Computed values

Compound; Space group; Theory; Remark; Enthalpy of formation [eV/atom]; experimental value
orthorhombic Ga₂Al₂As₃Sb; Cmm2, No. 35; DFT-PBEsol; -; -0.3; -
InGa3BAs5; Cm; DFT-PBEsol; -; -0.1; -
orthorhombic vanadium titanium molybdenum silicide (V₂TiMoSi₄); Pmm2, No. 25; DFT (LDA); doubtful: it includes the strain energy of another functional's geometry; -0.4; -
tetragonal LaCoAl₆ intermetallic; P4/mmm, No. 123; r2SCAN-L; -; -0.4; -
orthorhombic GaAlBP₃; Imm2, No. 44; PET-MAD-S 1.6 (machine-learned potential); -; -0.4; -
monoclinic Y₂ZrC₂N; C2/m, No. 12; DFT-HSE06; -; -0.8; -
tetragonal gold copper silicide (Au₂CuSi); P4/mmm, No. 123; rev-vdW-DF2; doubtful: it includes the strain energy of another functional's geometry; 0.1; -
rhombohedral Au₃NbSe₃Te; R3m, No. 160; r2SCAN+D3(BJ)-ATM; -; -0.3; -
tetragonal CaCl₂; -; DFT-r2SCAN; -; -2.7; CaCl2 (Pnnm): formation enthalpy = -795 kJ/mol (298.15 K)
Cu2TlAlSe4; I-4; r2SCAN+SOC; -; -0.5; -
tetragonal LaCo₂BGe; I4mm, No. 107; r2SCAN-L; doubtful: it includes the strain energy of another functional's geometry; -0.5; -
BaPtGa2; R-3m; DFT-r2SCAN; -; -0.8; -
tetragonal Y₂Ag₃AuIn₂ intermetallic; P4̄m2, No. 115; TM; -; -0.5; -
trigonal Pb₃S₂Se; P3̄m1, No. 164; DFT (LDA); -; -0.6; -
cubic MgHfIrAl intermetallic; F4̄3m, No. 216; DFT-HSE06; -; -0.8; -
antimonselite (Sb₂Se₃); -; BEEF-vdW; -; -0.3; formation enthalpy = -127.7 kJ/mol (298 K)
tetragonal Mg₂HfZrRh₄ intermetallic; P4/mmm, No. 123; DFT-PBEsol; -; -0.8; -
monoclinic In₃Ga₄PAs₆; Cm, No. 8; DFT-HSE06; -; -0.4; -
monoclinic Ti₂MoAl₂ intermetallic; C2/m, No. 12; DFT-r2SCAN; -; -0.3; -
rhombohedral LuGaB₂O₆; R3̄, No. 148; OFR2; -; -2.7; -
triclinic gadolinium copper oxide (Gd₃CuO₆); P1̄, No. 2; DFT-PBEsol; -; -2.8; -
Ti3Mo2; R-3m; r2SCAN-L; -; -0.1; -
ZrS2; Pca21; DFT-r2SCAN; -; -1.7; ZrS2 (P-3m1): formation enthalpy = -135.3 kcal/mol (298 K)
TaNb2C2; P4/mbm; DFT-PBEsol; -; -0.3; -
Cs2Ga2Bi2O; C2/m; DFT-r2SCAN; -; -0.8; -
tetragonal MgLiAgTiSe₄; I4̄, No. 82; DFT-HSE06; -; -1.1; -
orthorhombic Sc₃Rh₃FeCo₂Cd₃; Imm2, No. 44; optB86b-vdW; doubtful: it includes the strain energy of another functional's geometry; -0.3; -
Si5Sn; I-4m2; PET-MAD-S 1.6 (machine-learned potential); -; 0.1; -
tetragonal Cs₂Li₂SSe; P4mm, No. 99; WC; -; -1.4; -
monoclinic beryllium cadmium telluride (BeCd₃Te₄); Cm, No. 8; DFT-PBEsol; -; -0.3; -
PdNiIn2; Fm-3m; DFT (LDA); -; -0.3; -
rhombohedral cesium niobium bromide (CsNbBr₆); R3̄m, No. 166; DFT-r2SCAN; -; -1.4; -